Calculations on the gas-phase abstraction Mo(PhEt)2 + CH3 → Mo(cyclo[C(CHCH3)CHCHCHCHCH])(PhEt) + CH4 (PhEt: ethylbenzene) with PBE0-D3(BJ)//ωB97X-D3(BJ) (remark: the same calculation in ωB97M-V missed its lab check on activation energies) yield an activation enthalpy at 298 K (from separated reactants, doublet path) of 27.3 kJ/mol. With r2SCAN, we obtain for a Zn atom (bonded to 4 O and 1 H; to 4 O without the defect; 1.73 Å from the defect) at interstitial H (charge -1; as H on metal; nearest metals Zn at 1.6 Å, Zn at 1.7 Å, Zn at 2.0 Å, Zn at 2.7 Å and Zn at 3.4 Å) in a-GaZnO (Ga:Zn = 1:2) (remark: not checked against measurements; a learned potential made the glass; usually not the lowest form at this charge; without the cell's charged background, about 0.2 eV higher per unit of positive charge; with the core hole its sign may differ) an initial-state Zn 1s binding-energy shift (relative to its element's mean in the defect-free film) of 0.03 eV and an initial-state Zn 1s binding-energy shift (relative to the same atom without the defect) of -0.21 eV.